LiNbO3-type LiTaO3, interstitial chlorine atom (Cl_i), in the growth that favours it most, with chemical potentials relative to the elements of -1.2 eV for Cl by r²SCAN with HSE06 band edges (remark: a lower state may be missing; the guest may have taken a host atom's site; an unsure finite-size correction; not checked against measurements) → formation energy (charge +5, Fermi level at VBM) -3.40 eV
Ta2AlC (P6_3/mmc, No. 194), nickel diffusing interstitially by optB86b-vdW on r²SCAN geometries (remark: not checked against measurements) → migration energy in the (001) plane 0.93 eV, upper-bound activation energy for migration in three dimensions 7.11 eV, transition-state solution energy of Ni, highest saddle, vs. elemental bulk Ni 0.90 eV
monoclinic HfO2 (P2_1/c, No. 14), niobium-carbon pair (NbHf–CO), charge -2, spin 1/2, on the O site with 4 Hf at a mean 2.20 Å, about C1 symmetry, nucleus: Hf with 6 O at 2.06 to 2.27 Å and 1 C at 2.20 Å, 3.43 Å from the atom with the most spin by PBEsol on HSE06 geometries → spin density integrated over the atom's Voronoi cell 0.018 electrons
H adatom overlayer on Ir(100), 1.19 nm² cell by harmonic free energies on rev-vdW-DF2 (remark: rough, and ignores reactions) → equilibrium adlayer density at 200 °C in 10 Pa H2 13.4 per nm², equilibrium adlayer density at 300 °C in 10 Pa H2 13.4 per nm², equilibrium adlayer density at 400 °C in 10 Pa H2 0.0 per nm²
dissociation of aqueous [SnCl2(H2O)] into H⁺ and [SnCl2(OH)]⁻ by ωB97M-V/C-PCM//B3LYP-D4 with no outer waters and a literature proton hydration energy (remark: the same calculation in ωB97M-V/SMD missed its lab check) → pKa (25 °C) -0.3
amorphous indium gallium zinc oxide with an atomic ratio of In:Ga:Zn = 5:1:6, Zn atom (bonded to 3 O at 1.88 to 1.89 Å), defect-free, quenched sample 5 by r²SCAN (remark: such values missed their lab check; a learned potential made the glass) → ⁶⁷Zn NQCC (C_Q) 57.9 MHz, EFG asymmetry parameter η 0.13
zircon (ZrSiO4), vacancy-fluorine pair (VO–FO), charge -1, atom: F with 2 Zr at 2.09 to 2.28 Å, 1 O at 2.42 Å and 1 Si at 2.42 Å, part of the defect by r²SCAN ΔSCF (remark: such values missed their lab check, which had only other elements) → ΔEB(F 1s) relative to F_O (q = +1) -3.54 eV, initial-state component of the F 1s XPS chemical shift, referenced to fluorine substituting for oxygen in the +1 charge state -2.82 eV, final-state contribution to the F 1s core-level shift relative to F on the O site in charge state +1 -0.72 eV
amorphous indium gallium zinc oxide with an atomic ratio of In:Ga:Zn = 2:1:3, O atom (bonded to 1 In, 1 Ga and 2 Zn; 3.58 Å from the defect) at an O vacancy holding one H (charge -1; as H on metal; the missing O was bonded to 2 In and 2 Zn; nearest metals Zn at 1.5 Å, In at 1.7 Å, Zn at 2.1 Å, In at 2.5 Å and In at 3.5 Å) by r²SCAN (remark: not checked against measurements; a learned potential made the glass; it may ionize in a larger cell; metals trap two of the electrons, and in HSE06 such forms are almost never as stable as charge +1; without the cell's charged background, about 0.2 eV higher per unit of positive charge; with the core hole its sign may differ) → initial-state oxygen 1s core-electron binding energy minus its mean value in the film without defects 0.39 eV, ΔEB(O 1s, initial state) with respect to the same site in the defect-free cell 0.05 eV
•As(Ga2As) dangling bond near the Al2O3/GaAs(001) interface with As termination, 1.2 Å into the GaAs from interface 1, the upper As-terminated (001) face of GaAs against Al2O3, total charge 0, reaction: As• + HF → As-F + H by r²SCAN+rVV10 + transition-state theory with a kT/h prefactor (remark: one path at one site in one model; the released atom ends up bonded, not free; an end point may not be fully relaxed; more than one step, with one saddle converged; not checked against measurements) → log10 k_−1 (k_−1 in s⁻¹, reverse step, ZPE-corrected) at 125 °C 1.9, log10 k_−1 (k_−1 in s⁻¹, reverse step, ZPE-corrected) at 400 °C 6.6
bare Rh(111), surface Rh atom (bonded to 9 Rh, and to Cl of the adsorbate; level with the adsorbate-free surface's top heavy atom; one of 5 alike) beside reacted GaCl3 (split into ClGa (on Rh) and 2 × Cl (on Rh)), coverage 1.01 per nm² by r²SCAN ΔSCF on r²SCAN+rVV10 geometries (remark: its lab check passed, but had no case like this; other products may be lower) → EB(Rh 3d5/2) (EF = 0, calibrated to one experimental line) 306.93 eV, XPS chemical shift of Rh 3d5/2 from the substrate component -0.29 eV, initial-state term of ΔEB(Rh 3d5/2) relative to the substrate line -0.36 eV, Rh 3d5/2 core-level shift from the substrate line (final-state part only) 0.07 eV
H migration in bulk Ru by r²SCAN+rVV10 (remark: the same calculation in r2SCAN missed its lab check) → diffusion activation energy Q, including any defect formation 0.54 eV
α-cristobalite SiO2(101) with 4.9 single silanols per nm², band of the C-C stretch of CH bonded to two C and Hf (mixed with the bend of CH bonded to two C and Hf; the 2nd highest in wavenumber of 3 such; 6 modes per cell) at the reacting site after the step O-H* + Hf(MeCp)2Me(OMe) → O-Hf(MeCp)2Me* + MeOH, 1.6 nm² cell by GGA-PBEsol (remark: the product may have lower forms) → average length of the stretching bonds 1.419 Å
solid Os(C14H15)(C5Me5) (C14H15 has SMILES Cc1c2c(c(C)[c-]3cccc13)CCC2), molecular crystal, space group P-1, 2 formula units per primitive cell, hypothetical packing copied from the Ru analogue by r²SCAN+rVV10//rev-vdW-DF2 (remark: the same calculation in rev-vdW-DF2 missed its lab check on differences between like compounds) → energy of sublimation in the static-lattice approximation 142.3 kJ/mol, solid-to-gas enthalpy change at 298 K 138.1 kJ/mol
ordered Ga0.25Al0.75P (P-43m, No. 215), manganese on the aluminum site (MnAl), an ordered alloy by r²SCAN with HSE06 band edges (remark: less sure for a partly filled d or f shell; this method missed its lab check) → (+1/0) CTL above the VBM 0.44 eV, (+1/0) CTL below the CBM 1.86 eV, (0/-1) CTL above the VBM 0.81 eV, (0/-1) CTL below the CBM 1.49 eV
Si-I, platinum-indium pair (PtSi–InSi), charge 0, spin 1/2, about Cs symmetry, nucleus: Si with 3 Si at 2.32 to 2.34 Å and 1 In at 2.54 Å, 6.22 Å from the atom with the most spin by PBEsol on HSE06 geometries (remark: the isotropic part lacks core polarization) → isotropic ²⁹Si hyperfine parameter A_iso -16.9 MHz, ²⁹Si anisotropic hyperfine parameter b (with A∥ = a + 2b) -6.95 MHz
pristine CoSi2(111) terminated by a complete Si–Co–Si triple layer, O atom (bonded to C; one of 7 alike) of intact adsorbed Co2(CO)8, coverage 0.91 per nm² by PBEsol ΔSCF on r²SCAN+rVV10 geometries (remark: not checked against measurements; at best metastable, as a reacted form is lower; a charge-transfer final state, so the main line may lie higher) → ΔEB(O 1s) + Φ(adsorbate-free surface), relative to the average over 6 O bonded to C in gaseous Co2(CO)8 -1.71 eV